BaGe$_2$P$_2$ in P4$_2$mc / r2SCAN meta-GGA / band gap pressure coefficient -3.2 meV/GPa / calculated volume deformation potential of the band gap a$_V$ 0.17 eV / calculated volume deformation potential of the minimum direct band gap 2.12 eV / bulk modulus 53.8 GPa
C$_9$H$_7$N$_5$ in P-1 / r²SCAN+rVV10 / band gap pressure coefficient -117 meV/GPa / calculated volume deformation potential of the band gap a$_V$ 1.48 eV / calculated volume deformation potential of the minimum direct band gap 1.73 eV / bulk modulus 12.6 GPa
CaCl$_2$·2H$_2$O in Pbcn / r²SCAN+rVV10 / band gap pressure coefficient 87.5 meV/GPa / calculated volume deformation potential of the band gap a$_V$ -1.50 eV / calculated volume deformation potential of the minimum direct band gap -1.50 eV / bulk modulus 17.2 GPa
Bi$_2$S$_4$Sn in R-3m / r²SCAN+rVV10 / band gap pressure coefficient -81.0 meV/GPa / calculated volume deformation potential of the band gap a$_V$ 2.86 eV / bulk modulus 35.3 GPa
TaIrSn in F-43m / r2SCAN meta-GGA / band gap pressure coefficient 0.0 meV/GPa / calculated volume deformation potential of the band gap a$_V$ 0.01 eV / calculated volume deformation potential of the minimum direct band gap -0.36 eV / bulk modulus 198 GPa
BiMg$_2$O$_6$V in Cmcm / r2SCAN meta-GGA / band gap pressure coefficient -4.2 meV/GPa / calculated volume deformation potential of the band gap a$_V$ 0.35 eV / calculated volume deformation potential of the minimum direct band gap 0.29 eV / bulk modulus 82.9 GPa
Bi$_4$Ni$_3$Zr$_3$ in I-43d / r2SCAN meta-GGA / band gap pressure coefficient 2.6 meV/GPa / calculated volume deformation potential of the band gap a$_V$ -0.29 eV / calculated volume deformation potential of the minimum direct band gap -1.18 eV / bulk modulus 113 GPa
honeycomb layered Co$_2$Na$_3$O$_6$Sb / r²SCAN+U / band gap pressure coefficient 21.4 meV/GPa / calculated volume deformation potential of the band gap a$_V$ -2.37 eV / calculated volume deformation potential of the minimum direct band gap -2.11 eV / volume scaling exponent of the magnetic moment 0.00 / bulk modulus 111 GPa
TlHCO$_2$ in Pnna / r2SCAN meta-GGA / band gap pressure coefficient -155 meV/GPa / calculated volume deformation potential of the band gap a$_V$ 1.90 eV / calculated volume deformation potential of the minimum direct band gap 1.90 eV / bulk modulus 12.3 GPa
Cu$_4$S$_3$Sr in Cmcm / r2SCAN meta-GGA / band gap pressure coefficient -43.7 meV/GPa / calculated volume deformation potential of the band gap a$_V$ 3.12 eV / calculated volume deformation potential of the minimum direct band gap 2.20 eV / bulk modulus 71.5 GPa
AgAlF$_6$Mg in P-31c / r2SCAN meta-GGA / band gap pressure coefficient -26.7 meV/GPa / calculated volume deformation potential of the band gap a$_V$ 1.44 eV / calculated volume deformation potential of the minimum direct band gap 1.44 eV / bulk modulus 53.7 GPa
Ba$_2$In$_2$O$_5$ in C2/c / r2SCAN meta-GGA / band gap pressure coefficient 24.1 meV/GPa / calculated volume deformation potential of the band gap a$_V$ -2.49 eV / calculated volume deformation potential of the minimum direct band gap -2.49 eV / bulk modulus 104 GPa
Cs2BeCl4 in Pnma / r²SCAN+rVV10 / band gap pressure coefficient 216 meV/GPa / calculated volume deformation potential of the band gap a$_V$ -3.89 eV / calculated volume deformation potential of the minimum direct band gap -3.65 eV / bulk modulus 18.0 GPa
Ir$_2$Sb$_2$ScTa in Pmn2$_1$ / r2SCAN meta-GGA / band gap pressure coefficient -3.1 meV/GPa / calculated volume deformation potential of the band gap a$_V$ 0.50 eV / calculated volume deformation potential of the minimum direct band gap -0.05 eV / bulk modulus 162 GPa
Ba$_2$S$_3$SeZr in Immm / r²SCAN+rVV10 / band gap pressure coefficient -19.0 meV/GPa / calculated volume deformation potential of the band gap a$_V$ 1.12 eV / calculated volume deformation potential of the minimum direct band gap 2.14 eV / bulk modulus 59.1 GPa
SrCuScSe3 in P21/m / r2SCAN meta-GGA / band gap pressure coefficient -16.5 meV/GPa / calculated volume deformation potential of the band gap a$_V$ 0.89 eV / calculated volume deformation potential of the minimum direct band gap 0.34 eV / bulk modulus 53.9 GPa